Computed values

Within r2SCAN, hexagonal TbGa3 (space group #194) is found to have an elastic constant C11 of 125 GPa, an elastic constant C12 of 51.9 GPa, an elastic constant C13 of 52.4 GPa, an elastic constant C33 of 152 GPa and an elastic constant C44 of 66.2 GPa.
Within r2SCAN, hexagonal La2RuRh3 (space group #194) is found to have an elastic constant C11 of 218 GPa, an elastic constant C12 of 108 GPa, an elastic constant C13 of 106 GPa, an elastic constant C33 of 228 GPa and an elastic constant C44 of 27.2 GPa.
monoclinic Ca2Zn2Ga (space group #12) was studied in r2SCAN, where its elastic constant C46 equals 4.0 GPa.
Within r2SCAN+rVV10, monoclinic C10H10K2O8S2 (space group #14) is found to have an elastic constant C11 of 54.0 GPa, an elastic constant C12 of 22.5 GPa, an elastic constant C13 of 22.2 GPa, an elastic constant C22 of 29.0 GPa, an elastic constant C23 of 16.4 GPa and an elastic constant C33 of 19.9 GPa.
rhombohedral Sr6BiAl(BO3)6 (space group #148) was studied in r2SCAN, where its elastic constant C11 equals 138 GPa, its elastic constant C12 equals 47.3 GPa, its elastic constant C13 equals 63.7 GPa, its elastic constant C33 equals 196 GPa, its elastic constant C44 equals 43.9 GPa and its elastic constant C14 equals -0.8 GPa.
orthorhombic LiNb4O6 (space group #47) was studied in r2SCAN, where its elastic constant C11 equals 471 GPa, its elastic constant C12 equals 72.7 GPa, its elastic constant C13 equals 83.3 GPa, its elastic constant C22 equals 467 GPa, its elastic constant C23 equals 101 GPa and its elastic constant C33 equals 326 GPa.
boralsilite (Al16Si2B6O37) was studied in r2SCAN, where its elastic constant C11 equals 238 GPa, its elastic constant C12 equals 91.7 GPa, its elastic constant C13 equals 111 GPa, its elastic constant C22 equals 392 GPa, its elastic constant C23 equals 127 GPa and its elastic constant C33 equals 265 GPa.
Within r2SCAN+rVV10, monoclinic Sr3Si2P4 (space group #15) is found to have an elastic constant C46 of -2.4 GPa.